First-principles data

Formula, Case, Method, Remark, "q(EF = E_VBM), Si0.5Ge0.5 [e]", Stable charge state at the CBM of Si0.5Ge0.5 [e]
a Ge vacancy near the interface of SiO2 on Si0.5Ge0.5(001) strained to Si, "6.2 Å into the Si0.5Ge0.5 from interface 2, at a site bonded to 2 Ge + 2 Si", HISS, one site in one model; shallow levels aren't counted, 0.00, -2